DFT results

DFT-HSE06 predicts that O6Sn2TiZr (space group Pmm2, orthorhombic) has a computed bandgap of 2.33 eV.

rev-vdW-DF2 gives ZrCl4 (space group P2/c) (remark: doubtful) an electron effective mass m* of 3.02 m_e.

DFT (LDA) predicts that CoNiPt2 (space group P3m1, trigonal) (remark: doubtful: it includes the strain energy of another functional's geometry) has a formation energy per atom of 0.07 eV per atom.

SevenNet-l3i5 (machine-learned potential) predicts that C5PbSi4 (space group R3m, rhombohedral) has a lowest zone-center optical phonon frequency (negative if imaginary) of 73.96 cm-1.

DFT-PBEsol gives T1-phase NaNbO3 (space group Cmcm) (-3% biaxial strain in the (001) plane) a longest Nb bond length in the first coordination shell of 1.995 Å and an out-of-plane strain ε⊥ for the (001) orientation of 1.497 %.

DFT-PBEsol predicts that Co8Mo3Ti (space group P-4m2, tetragonal) has a density of 9.604 g/cm^3, an avg. NN distance rNN of 2.427 Å, a cell length a of 4.623 Å, a c-axis length of 6.529 Å and an average distance from the Mo site to its 16 nearest neighbors of 2.737 Å.

PBE+D3(BJ) gives CuInO2 (space group P4mm, tetragonal) a density of 7.204 g/cm^3, an avg. NN distance rNN of 2.076 Å, a cell length a of 3.960 Å, a c-axis length of 3.092 Å and an average distance from the In site to its 4 nearest neighbors of 2.346 Å.

DFT-PBEsol predicts that CaHfO6RuSr (space group F-43m, cubic) has a computed bandgap of 0.00 eV.